Relaxed structures from a DFT study of Al(N(CH3)2)(acac) adsorbed on Al/Ru-terminated RuAl(110)

They can include metastable forms and reference structures, such as a clean host or a free molecule. Learned potentials proposed many of the starting structures, and made any amorphous part.

A slab (Al57C7H13NO2Ru56), relaxed in rev-vdW-DF2 with the first 56 atoms held:
136
Lattice="14.6617 0 0 -4.8872 12.0953 0 0 0 25" pbc="T T F"
Al 3.665 0 6
Al 10.996 0 6
Ru 1.222 0.864 6
Ru 8.553 0.864 6
Al 6.109 1.728 6
Al 13.44 1.728 6
Ru 3.665 2.592 6
Ru 10.996 2.592 6
Al 1.222 3.456 6
Al 8.553 3.456 6
Ru -1.222 4.32 6
Ru 6.109 4.32 6
Al 3.665 5.184 6
Al 10.996 5.184 6
Ru 1.222 6.048 6
Ru 8.553 6.048 6
Al -1.222 6.912 6
Al 6.109 6.912 6
Ru 3.665 7.776 6
Ru 10.996 7.776 6
Al 1.222 8.639 6
Al 8.553 8.639 6
Ru -1.222 9.503 6
Ru 6.109 9.503 6
Al -3.665 10.367 6
Al 3.665 10.367 6
Ru 1.222 11.231 6
Ru 8.553 11.231 6
Al 0 0 8.116
Al 7.331 0 8.116
Ru 4.887 0.864 8.116
Ru 12.218 0.864 8.116
Al 2.444 1.728 8.116
Al 9.774 1.728 8.116
Ru 0 2.592 8.116
Ru 7.331 2.592 8.116
Al 4.887 3.456 8.116
Al 12.218 3.456 8.116
Ru 2.444 4.32 8.116
Ru 9.774 4.32 8.116
Al 0 5.184 8.116
Al 7.331 5.184 8.116
Ru -2.444 6.048 8.116
Ru 4.887 6.048 8.116
Al 2.444 6.912 8.116
Al 9.774 6.912 8.116
Ru 0 7.776 8.116
Ru 7.331 7.776 8.116
Al -2.444 8.639 8.116
Al 4.887 8.639 8.116
Ru 2.444 9.503 8.116
Ru 9.774 9.503 8.116
Al 0 10.367 8.116
Al 7.331 10.367 8.116
Ru -2.444 11.231 8.116
Ru 4.887 11.231 8.116
Al 3.646 0.003 10.234
Al 11.009 0.025 10.234
Ru 8.559 0.858 10.212
Al 6.121 1.739 10.21
Al 13.409 1.716 10.222
Ru 3.677 2.598 10.205
Ru 10.978 2.613 10.215
Al 8.534 3.448 10.192
Al 1.224 3.455 10.235
Ru -1.21 4.315 10.207
Ru 6.108 4.328 10.21
Al 3.666 5.187 10.206
Al 11.004 5.206 10.209
Ru 8.551 6.039 10.206
Ru 1.226 6.051 10.206
Al -1.226 6.914 10.195
Al 6.111 6.917 10.211
Ru 3.669 7.775 10.211
Ru 10.982 7.791 10.21
Al 1.231 8.648 10.209
Al 8.531 8.627 10.193
Ru -1.214 9.509 10.204
Ru 6.092 9.508 10.203
Al -3.637 10.392 10.243
Al 3.652 10.366 10.204
Ru 1.216 11.246 10.207
Ru 8.549 11.215 10.216
Ru 1.203 0.878 10.252
Al 7.339 0.001 12.341
Ru 4.926 0.884 12.294
Al 9.805 1.674 12.339
Al 2.463 1.764 12.288
Ru 7.369 2.605 12.313
Al 4.913 3.455 12.341
Al 12.189 3.537 12.262
Ru 2.473 4.343 12.299
Ru 9.744 4.277 12.283
Al 0.02 5.161 12.315
Al 7.316 5.197 12.34
Ru 4.887 6.048 12.304
Ru -2.419 6.087 12.303
Al 9.775 6.828 12.346
Al 2.449 6.924 12.344
Ru 0.01 7.751 12.287
Ru 7.34 7.786 12.307
Al 4.897 8.626 12.349
Al -2.406 8.667 12.306
Ru 9.785 9.376 12.27
Ru 2.456 9.505 12.316
Al 0.031 10.352 12.31
Al 7.307 10.384 12.299
Ru 4.877 11.204 12.291
Al 9.761 11.946 12.268
Ru 12.29 0.912 12.468
Ru -0.055 2.58 12.499
Ru -2.389 11.264 12.484
C 13.397 1.9 14.335
O 9.464 11.756 14.251
Al 1.378 0.294 14.449
C 13.158 0.447 14.388
H 12.553 2.49 14.717
C 0.039 2.574 14.679
N -2.273 11.071 14.841
H 4.264 0.305 15.028
H -3.741 9.547 15.04
H -0.918 4.496 15.067
O 1.063 1.83 15.226
H -2.052 8.983 15.188
H -0.212 10.676 15.212
H 0.856 4.461 15.303
H 7.154 10.948 15.324
C -0.075 3.887 15.423
C -2.746 9.81 15.431
C -0.978 11.44 15.436
C 7.402 12.005 15.498
H 11.352 0.478 15.567
H -0.208 3.679 16.501
H -2.804 9.895 16.533
H -1.067 11.524 16.536
H 7.939 12.083 16.463

A slab (Al57C7H13NO2Ru56), relaxed in rev-vdW-DF2 with the first 56 atoms held:
136
Lattice="14.6617 0 0 -4.8872 12.0953 0 0 0 25" pbc="T T F"
Al 3.665 0 6
Al 10.996 0 6
Ru 1.222 0.864 6
Ru 8.553 0.864 6
Al 6.109 1.728 6
Al 13.44 1.728 6
Ru 3.665 2.592 6
Ru 10.996 2.592 6
Al 1.222 3.456 6
Al 8.553 3.456 6
Ru -1.222 4.32 6
Ru 6.109 4.32 6
Al 3.665 5.184 6
Al 10.996 5.184 6
Ru 1.222 6.048 6
Ru 8.553 6.048 6
Al -1.222 6.912 6
Al 6.109 6.912 6
Ru 3.665 7.776 6
Ru 10.996 7.776 6
Al 1.222 8.639 6
Al 8.553 8.639 6
Ru -1.222 9.503 6
Ru 6.109 9.503 6
Al -3.665 10.367 6
Al 3.665 10.367 6
Ru 1.222 11.231 6
Ru 8.553 11.231 6
Al 0 0 8.116
Al 7.331 0 8.116
Ru 4.887 0.864 8.116
Ru 12.218 0.864 8.116
Al 2.444 1.728 8.116
Al 9.774 1.728 8.116
Ru 0 2.592 8.116
Ru 7.331 2.592 8.116
Al 4.887 3.456 8.116
Al 12.218 3.456 8.116
Ru 2.444 4.32 8.116
Ru 9.774 4.32 8.116
Al 0 5.184 8.116
Al 7.331 5.184 8.116
Ru -2.444 6.048 8.116
Ru 4.887 6.048 8.116
Al 2.444 6.912 8.116
Al 9.774 6.912 8.116
Ru 0 7.776 8.116
Ru 7.331 7.776 8.116
Al -2.444 8.639 8.116
Al 4.887 8.639 8.116
Ru 2.444 9.503 8.116
Ru 9.774 9.503 8.116
Al 0 10.367 8.116
Al 7.331 10.367 8.116
Ru -2.444 11.231 8.116
Ru 4.887 11.231 8.116
Al 11.016 0.014 10.236
Ru 8.556 0.85 10.207
Ru 1.222 0.871 10.212
Al 6.115 1.731 10.206
Ru 3.673 2.587 10.209
Ru 10.999 2.593 10.22
Al 8.546 3.447 10.207
Al 1.24 3.47 10.172
Ru -1.219 4.323 10.211
Ru 6.106 4.322 10.214
Al 3.66 5.179 10.214
Al 10.999 5.189 10.2
Ru 8.552 6.045 10.21
Ru 1.219 6.056 10.21
Al -1.226 6.913 10.211
Al 6.11 6.914 10.209
Ru 3.664 7.769 10.213
Ru 10.994 7.779 10.211
Al 1.225 8.642 10.207
Al 8.545 8.638 10.208
Ru -1.22 9.502 10.213
Ru 6.099 9.51 10.21
Al -3.661 10.372 10.204
Al 3.654 10.357 10.21
Ru 1.219 11.233 10.21
Ru 8.55 11.237 10.214
Al -1.223 12.094 10.212
Al 13.418 1.713 10.257
Al 14.658 0.004 12.288
Ru 4.904 0.872 12.302
Al 2.466 1.708 12.335
Al 9.746 1.731 12.307
Ru 0.045 2.609 12.313
Ru 7.318 2.59 12.31
Al 12.249 3.442 12.303
Al 4.864 3.468 12.345
Ru 2.402 4.293 12.305
Ru 9.782 4.327 12.285
Al -0.016 5.207 12.344
Al 7.333 5.181 12.34
Ru 4.888 6.048 12.305
Ru 12.201 6.04 12.309
Al 2.446 6.886 12.346
Al 9.762 6.916 12.337
Ru 0.006 7.783 12.302
Ru 7.323 7.776 12.31
Al -2.437 8.625 12.339
Al 4.88 8.636 12.339
Ru 2.433 9.486 12.316
Ru 9.785 9.501 12.291
Al 0.005 10.377 12.34
Al 7.339 10.361 12.309
Ru -2.435 11.21 12.314
Ru 4.879 11.219 12.288
Al 2.449 12.084 12.34
Ru 12.162 0.844 12.533
Al 13.819 1.696 14.477
N 12.071 1.02 14.771
H -2.188 11.52 14.806
H 11.222 2.973 14.932
H 7.806 11.111 15.13
H 10.07 1.638 15.194
O 0.24 0.44 15.281
H 6.043 11.384 15.251
C 11.112 1.966 15.366
C 7.037 11.821 15.461
O -0.433 3.017 15.69
H 1.297 5.136 15.734
C 1.393 0.768 15.78
C -2.497 11.76 15.856
C 0.775 3.135 16.149
C 1.703 2.079 16.169
H -2.959 10.847 16.256
H -1.597 12.027 16.423
H 11.277 2.039 16.458
H 2.699 2.278 16.562
C 1.151 4.499 16.626
H 7.135 11.957 16.556
H 2.075 4.502 17.215
H 0.325 4.939 17.201

A slab (Al57C7H13NO2Ru56), relaxed in rev-vdW-DF2 with the first 56 atoms held:
136
Lattice="14.6617 0 0 -4.8872 12.0953 0 0 0 25" pbc="T T F"
Al 3.665 0 6
Al 10.996 0 6
Ru 1.222 0.864 6
Ru 8.553 0.864 6
Al 6.109 1.728 6
Al 13.44 1.728 6
Ru 3.665 2.592 6
Ru 10.996 2.592 6
Al 1.222 3.456 6
Al 8.553 3.456 6
Ru -1.222 4.32 6
Ru 6.109 4.32 6
Al 3.665 5.184 6
Al 10.996 5.184 6
Ru 1.222 6.048 6
Ru 8.553 6.048 6
Al -1.222 6.912 6
Al 6.109 6.912 6
Ru 3.665 7.776 6
Ru 10.996 7.776 6
Al 1.222 8.639 6
Al 8.553 8.639 6
Ru -1.222 9.503 6
Ru 6.109 9.503 6
Al -3.665 10.367 6
Al 3.665 10.367 6
Ru 1.222 11.231 6
Ru 8.553 11.231 6
Al 0 0 8.116
Al 7.331 0 8.116
Ru 4.887 0.864 8.116
Ru 12.218 0.864 8.116
Al 2.444 1.728 8.116
Al 9.774 1.728 8.116
Ru 0 2.592 8.116
Ru 7.331 2.592 8.116
Al 4.887 3.456 8.116
Al 12.218 3.456 8.116
Ru 2.444 4.32 8.116
Ru 9.774 4.32 8.116
Al 0 5.184 8.116
Al 7.331 5.184 8.116
Ru -2.444 6.048 8.116
Ru 4.887 6.048 8.116
Al 2.444 6.912 8.116
Al 9.774 6.912 8.116
Ru 0 7.776 8.116
Ru 7.331 7.776 8.116
Al -2.444 8.639 8.116
Al 4.887 8.639 8.116
Ru 2.444 9.503 8.116
Ru 9.774 9.503 8.116
Al 0 10.367 8.116
Al 7.331 10.367 8.116
Ru -2.444 11.231 8.116
Ru 4.887 11.231 8.116
Al 11 -0.001 10.211
Ru 1.222 0.867 10.21
Ru 8.555 0.855 10.21
Al 6.114 1.733 10.214
Al 13.437 1.722 10.201
Ru 3.668 2.59 10.214
Ru 10.993 2.589 10.212
Al 8.532 3.441 10.171
Al 1.229 3.464 10.207
Ru -1.225 4.319 10.22
Ru 6.101 4.324 10.208
Al 3.659 5.182 10.207
Ru 8.553 6.042 10.212
Ru 1.218 6.062 10.208
Al -1.242 6.897 10.237
Al 6.11 6.913 10.211
Ru 3.668 7.774 10.211
Ru 10.999 7.77 10.215
Al 1.234 8.65 10.21
Al 8.549 8.636 10.202
Ru -1.212 9.496 10.209
Ru 6.107 9.505 10.213
Al -3.658 10.37 10.208
Al 3.663 10.364 10.207
Ru 1.223 11.238 10.213
Ru 8.555 11.228 10.211
Al -1.223 12.093 10.209
Al 11.019 5.199 10.254
Al 7.329 0.025 12.346
Ru 4.886 0.864 12.305
Ru 12.235 0.87 12.309
Al 2.442 1.731 12.339
Al 9.79 1.703 12.342
Ru -0.008 2.585 12.286
Ru 7.373 2.619 12.307
Al 4.909 3.444 12.345
Al 12.191 3.469 12.304
Ru 2.457 4.322 12.31
Ru 9.731 4.301 12.306
Al 0.025 5.181 12.309
Al 7.308 5.202 12.332
Ru 4.874 6.042 12.305
Al 2.439 6.923 12.34
Al 9.78 6.905 12.292
Ru 0.008 7.788 12.288
Ru 7.327 7.793 12.308
Al -2.451 8.647 12.309
Al 4.885 8.63 12.341
Ru 2.455 9.52 12.316
Ru 9.764 9.503 12.291
Al 0.007 10.371 12.339
Al 7.325 10.38 12.34
Ru -2.436 11.231 12.311
Ru 4.881 11.224 12.302
Al -4.876 12.09 12.337
Ru -2.392 6.069 12.539
Al 10.624 5.159 14.48
N -2.327 5.929 14.774
H -1.372 4.029 14.954
H 6.904 7.126 15.062
H -3.063 7.899 15.113
H -0.299 5.429 15.218
O 9.463 6.297 15.349
H -1.29 7.723 15.264
C -1.322 5.042 15.383
C -2.261 7.233 15.46
O 10.366 3.774 15.663
H 8.874 1.501 15.77
C 8.372 5.862 15.901
C 7.295 6.879 16.074
C 9.198 3.547 16.182
C 8.19 4.522 16.272
H -1.492 4.966 16.474
H 7.714 7.809 16.483
H -2.371 7.095 16.553
C 8.968 2.151 16.659
H 7.237 4.234 16.713
H 6.463 6.522 16.692
H 9.844 1.797 17.22
H 8.06 2.055 17.264

A slab (Al57C7H13NO2Ru56), relaxed in rev-vdW-DF2 with the first 56 atoms held:
136
Lattice="14.6617 0 0 -4.8872 12.0953 0 0 0 25" pbc="T T F"
Al 3.665 0 6
Al 10.996 0 6
Ru 1.222 0.864 6
Ru 8.553 0.864 6
Al 6.109 1.728 6
Al 13.44 1.728 6
Ru 3.665 2.592 6
Ru 10.996 2.592 6
Al 1.222 3.456 6
Al 8.553 3.456 6
Ru -1.222 4.32 6
Ru 6.109 4.32 6
Al 3.665 5.184 6
Al 10.996 5.184 6
Ru 1.222 6.048 6
Ru 8.553 6.048 6
Al -1.222 6.912 6
Al 6.109 6.912 6
Ru 3.665 7.776 6
Ru 10.996 7.776 6
Al 1.222 8.639 6
Al 8.553 8.639 6
Ru -1.222 9.503 6
Ru 6.109 9.503 6
Al -3.665 10.367 6
Al 3.665 10.367 6
Ru 1.222 11.231 6
Ru 8.553 11.231 6
Al 0 0 8.116
Al 7.331 0 8.116
Ru 4.887 0.864 8.116
Ru 12.218 0.864 8.116
Al 2.444 1.728 8.116
Al 9.774 1.728 8.116
Ru 0 2.592 8.116
Ru 7.331 2.592 8.116
Al 4.887 3.456 8.116
Al 12.218 3.456 8.116
Ru 2.444 4.32 8.116
Ru 9.774 4.32 8.116
Al 0 5.184 8.116
Al 7.331 5.184 8.116
Ru -2.444 6.048 8.116
Ru 4.887 6.048 8.116
Al 2.444 6.912 8.116
Al 9.774 6.912 8.116
Ru 0 7.776 8.116
Ru 7.331 7.776 8.116
Al -2.444 8.639 8.116
Al 4.887 8.639 8.116
Ru 2.444 9.503 8.116
Ru 9.774 9.503 8.116
Al 0 10.367 8.116
Al 7.331 10.367 8.116
Ru -2.444 11.231 8.116
Ru 4.887 11.231 8.116
Al 10.991 0.001 10.203
Ru 1.214 0.863 10.204
Ru 8.552 0.881 10.206
Al 6.083 1.716 10.228
Al 13.437 1.735 10.207
Ru 3.66 2.595 10.22
Ru 10.995 2.589 10.208
Al 1.211 3.454 10.198
Al 8.56 3.468 10.211
Ru -1.229 4.322 10.207
Ru 6.115 4.316 10.212
Al 3.668 5.192 10.207
Al 10.99 5.179 10.215
Ru 1.206 6.051 10.222
Ru 8.552 6.054 10.213
Al -1.218 6.918 10.226
Al 6.109 6.913 10.206
Ru 3.668 7.783 10.202
Ru 10.999 7.765 10.202
Al 8.562 8.645 10.21
Ru -1.219 9.508 10.23
Ru 6.12 9.508 10.203
Al -3.694 10.348 10.157
Al 3.682 10.376 10.214
Ru 1.231 11.226 10.226
Ru 8.545 11.241 10.212
Al 3.693 0.027 10.263
Al 1.206 8.619 10.253
Al 7.339 0.005 12.293
Ru 12.198 0.865 12.298
Al 2.418 1.685 12.306
Al 9.758 1.75 12.34
Ru -0.003 2.601 12.306
Ru 7.32 2.595 12.285
Al 12.21 3.448 12.339
Al 4.882 3.49 12.331
Ru 2.426 4.29 12.285
Ru 9.771 4.33 12.319
Al -0.008 5.183 12.328
Al 7.337 5.185 12.345
Ru 12.216 6.032 12.295
Ru 4.898 6.061 12.305
Al 2.454 6.852 12.29
Al 9.79 6.931 12.345
Ru 7.354 7.771 12.302
Al -2.43 8.62 12.304
Al 4.942 8.647 12.312
Ru 2.527 9.442 12.289
Ru 9.813 9.53 12.302
Al 0.039 10.383 12.256
Al 7.356 10.356 12.341
Ru -2.509 11.19 12.285
Ru 4.914 11.257 12.307
Al 14.627 0.025 12.355
Ru 4.865 0.942 12.518
Ru 0.021 7.765 12.601
O 0.362 10.25 14.169
C 0.591 8.86 14.369
Al -1.211 11.231 14.39
H 2.764 9.12 14.476
N 4.536 0.776 14.819
C -0.565 8.114 14.843
H 2.686 1.835 14.97
H -0.399 7.073 15.139
C 1.918 8.677 15.065
H 2.151 7.618 15.241
H 1.581 12.055 15.188
H 4.134 2.829 15.27
H 6.338 1.724 15.434
C 3.692 1.827 15.418
H 10.947 8.063 15.479
C -1.7 8.71 15.451
C 5.817 0.759 15.559
O -1.889 9.995 15.561
H -2.555 6.79 15.973
C -2.781 7.862 16.037
H 1.907 9.22 16.028
H 3.584 1.655 16.506
H 5.636 0.599 16.64
H -2.966 8.153 17.082
